Calculated properties

## adsorbate-free Ru(0001) against non-crystalline Si3N4 with 4.3 NH2 and 4.3 NH per square nanometre, initial uptake of tris(acetylacetonato)rhodium with no inhibitor, under 10 Pa of precursor
transition-state theory on rev-vdW-DF2//r2SCAN+rVV10 (no better than guessing on published processes) results
remark: this method missed its lab check on sticking probabilities; first steps on ideal surfaces, not a film's selectivity; one patch of a glass that a learned potential made; the slab has a lower form; this approach missed its lab check on selectivity; uptake on Ru(0001) may be too high; uptake on Si3N4 may be too low
log10 of the Ru(0001)/Si3N4 uptake rate ratio at 150 °C: 15.8
log10 of the Ru(0001)/Si3N4 uptake rate ratio at 250 °C: 14.1
log10 of the Ru(0001)/Si3N4 uptake rate ratio at 350 °C: 13.0